DFT results

1. non-crystalline InGaZnO₄, O atom (bonded to 1 In and 2 Ga; 3.80 Å from the defect) at an O vacancy (charge 0; the missing O was bonded to 3 In and 1 Ga; nearest metals In at 1.7 Å, In at 2.2 Å, Ga at 2.2 Å, In at 2.3 Å and Ga at 3.5 Å): r2SCAN (remark: not checked against measurements; a learned potential made the glass; it may ionize in a larger cell; with the core hole its sign may differ) initial-state O 1s binding-energy shift (relative to its element's mean in the defect-free film) 0.18 eV, initial-state O 1s binding-energy shift (relative to the same atom without the defect) -0.06 eV
2. Mg_4 cluster on graphene, unreacted on the surface: rev-vdW-DF2 (remark: the same calculation in r2SCAN+rVV10 missed its lab check; a larger cell may hold a lower, longer shape) energy of the heaped or upright form less the flat-lying form -0.26 eV
3. the gas-phase dissociative electron attachment e⁻ + RhMe(CO)4 → Rh(CO)4⁻ + CH3: PBE0-D3(BJ)//ωB97X-D3(BJ) (remark: not checked against measurements) thermochemical threshold energy at 0 K -0.79 eV
4. a 2-atom Au cluster on TiN(111), with a full layer of NH in the places of the next N, unreacted with the surface: r²SCAN+rVV10 (remark: this method missed its lab check; an idealized termination) energy of the heaped or upright form less the flat-lying form -0.26 eV
5. gas-phase reaction Rh(CH2CHCH2)3 → Rh(CH2CHCH2)2 + CH2CHCH2: r²SCAN+rVV10//PBE0-D3(BJ) (remark: not checked against measurements) reaction enthalpy at 298 K 214.6 kJ/mol
6. O-deficient site (V_O) with added N close to the a-HfO₂/a-InGa₃Zn₂O₈ interface, 2.0 Å into the a-HfO₂ from interface 1: HSE06 (remark: one site in one model) net spin moment (charge state +4) 1 μB, length of the N atom's shortest bond, to O (charge state +4) 1.31 Å, intrinsic atomic orbital (IAO) charge of the N atom (charge state +4) 0.11 e, largest Hirshfeld spin of one atom, on N (charge state +4) 0.53 μB
7. monocation [Co(C₆H₄NO₂)(H₂O)₄]⁺ in water solution, octahedral, quartet, ligand bound by 1 carboxyl O and 1 ring N; ligand, in any protonation state: picolinate: B3LYP-D4/C-PCM with no outer waters O-H bond length of the most positive H 0.971 Å, zero-point energy 500.4 kJ/mol, coordination number of Co 6
8. LuPtSi (Pnma, No. 62), r2SCAN-optimized geometry with lattice parameters b < a < c: r2SCAN ballistic conductance per area (across the (001) plane) 0.338 ×10¹⁵ S/m², ballistic conductance per area (across the (100) plane) 0.373 ×10¹⁵ S/m², ballistic conductance per area (across the (010) plane) 0.599 ×10¹⁵ S/m², ballistic conductance per area (across the (110) plane) 0.539 ×10¹⁵ S/m², ballistic conductance per area (across the (101) plane) 0.356 ×10¹⁵ S/m², ballistic conductance per area (across the (011) plane) 0.555 ×10¹⁵ S/m²
9. Si vacancy near the interface of HfO2/SiO2 on Si0.75Ge0.25(001) strained to Si, 1.7 Å into the Si0.75Ge0.25 from interface 1, the upper (001) face of Si0.75Ge0.25 against SiO2, at a site bonded to 1 Ge + 3 Si: HSE06 (remark: one site in one model) net spin moment (charge state -2) 0.00 μB, shortest distance across the vacancy, Si-Si (charge state -2) 3.25 Å
10. fluorinated (10-10)-oriented wurtzite ZnO, fluorine areal density 11.9×10¹⁴ cm⁻², reaction Zn* + 2 F* + Htfac(g) → Zn vacancy + ZnF(tfac)(g) + HF(g) (tfac = trifluoroacetylacetonate) at a top Zn atom (originally bonded to 4 F and 1 O), cell area 1.34 nm²: r²SCAN+rVV10 (remark: this method missed its lab check on which materials etch; the surface is metastable, as it has a lower form) overall reaction energy per atom removed 2.27 eV
11. SiH₂F₂* on Co/Si-terminated CoSi(100): rev-vdW-DF2 (remark: this method missed its lab check on binding energies; some starts fell apart, so it may be short-lived) harmonic free energy of adsorption at 10 Pa (200 °C) -0.01 eV, harmonic free energy of adsorption at 10 Pa (300 °C) 0.23 eV, harmonic free energy of adsorption at 10 Pa (400 °C) 0.47 eV
12. P63mc phase of ZnO incorporating 1.2×10²¹ Hf atoms per cm³ in place of 2.78% of its Zn atoms, periodic dopants in charge state q = 0, undoped lattice parameters from r2SCAN, w/o SOC: r2SCAN (remark: not checked against measurements) theoretical band gap of the undoped host 1.232 eV
13. silicon (100)-(2×1) with a single hydrogen on each dimer atom, etch step (*Si)2(*SiH)Si(OH) + H2O(g) + H2O(g) → (*Si)(*SiH)Si(OH)2 + *SiH + H2O(g) (H2O breaking the Si-Si back bond, with a second H2O as the proton's relay), cell area 1.18 nm²: transition-state theory on rev-vdW-DF2//r²SCAN+rVV10 (remark: r2SCAN+rVV10 missed its lab check on barriers) log10 of the rate constant of crossing the barrier in s⁻¹ (from the adsorbed state, 25 °C) -14.5, log10 of the rate constant of crossing the barrier in s⁻¹ (from the adsorbed state, 250 °C) -3.8, log10 of the rate constant of crossing the barrier in s⁻¹ (from the adsorbed state, 600 °C) 1.8
14. plasma-free ALD of Ru metal on Ru(0001) with Ru(PF₃)₅ and cyclohexa-1,3-diene, doses: 10 Pa for 2 s then 100 Pa for 10 s, with 5 s purges, chd: 1,3-cyclohexadiene: a mean-field microkinetic model on RPBE//rev-vdW-DF2 (worse than guessing on published processes) (remark: this model missed its lab check; no growth of Ru; that may be false, as this functional puts deposition too far uphill) net Ru growth per cycle (100 °C) 0.00 atoms/nm²
15. P-O bond-breaking step in PSG wet etching by aqueous HF (cluster model PO(OH)₂-OSi(OH)₃), 3 extra explicit H2O, [etchant] = 1 M, associative pathway: ωB97M-V/C-PCM//B3LYP-D4 (remark: this method missed its lab check; the change with temperature is unreliable) log10 of the Eyring rate per bond in s⁻¹ (80 °C, 1 mol/L of etchant) -4.7
16. Si(nPr)(OMe)3 adsorbed on β-Si3N4(0001) with 6.0 F and 6.0 NH per nm², 0.67 intact molecules per nm²: r²SCAN+rVV10 deformation energy of the surface 0.03 eV, deformation energy of the adsorbate 0.06 eV, interaction energy of the deformed adsorbate and surface -0.92 eV, nonlocal dispersion term of the adsorption energy -0.50 eV